Calculated properties

The reaction O-H* + MoCp2H2 → O-MoH(C5H5)2* + H2 (MoCp2H2 = bis(cyclopentadienyl)dihydridomolybdenum) at a full inhibitor layer of bis(dimethylamino)dimethylsilane (bound by SiMe2(NMe2)2 + H* → SiC4H12N* + C2H7N; 2.1 per nm²), less one molecule per cell, on amorphous SiO2 surface with an OH density of 4.1 nm⁻² (lateral cell area 1.45 nm², under 10 Pa of gas) was studied in transition-state theory on rev-vdW-DF2//r2SCAN+rVV10 (remark: not checked against measurements; a spectator ligand has slipped on or left its metal; includes a rearrangement of the surface; one patch of a glass that a learned potential made; the reference layer relaxed to a lower form; the slab has a lower form; with estimated vibrations), where its log10 of the net rate per site in s⁻¹, ignoring competing reactions (150 °C) equals -24.0, its log10 of the net rate per site in s⁻¹, ignoring competing reactions (250 °C) equals -19.5 and its log10 of the net rate per site in s⁻¹, ignoring competing reactions (350 °C) equals -16.4.
The reaction O-H* + Mo(C6H6)2 → O-Mo(C6H6)(C6H6·H)* on β-Si3N4(0001) surface with OH and NH densities of 6.0 and 6.0 nm⁻², respectively (lateral cell area 1.50 nm², under 10 Pa of gas) was studied in transition-state theory on r2SCAN+rVV10 (remark: this method missed its lab check on sticking probabilities; a lower path may exist; a structure isn't fully relaxed; the product can fall back, so it assumes a further step that takes 1 s; the slab has a lower form), where its log10 of the net rate per site in s⁻¹, ignoring competing reactions (150 °C) equals -11.9, its log10 of the net rate per site in s⁻¹, ignoring competing reactions (250 °C) equals -12.1, its log10 of the net rate per site in s⁻¹, ignoring competing reactions (350 °C) equals -12.4 and its log10 of the net rate per site in s⁻¹, ignoring competing reactions (450 °C) equals -12.5.